Boltzmann transport with scattering in proportion to the density of states (r2SCAN's bands fitted to HSE06's, with spin-orbit coupling) gives trigonal ScCuTe2 in P3m1 (temperature: 600, bands: hse06, doping: 20) a thermopower at 600 K for electron doping of 10²⁰ cm⁻³ in the DOS scattering model of -225 uV/K and a Seebeck coefficient at 600 K and a hole concentration of 10²⁰ cm⁻³ (scattering rate proportional to the DOS) of 70 uV/K.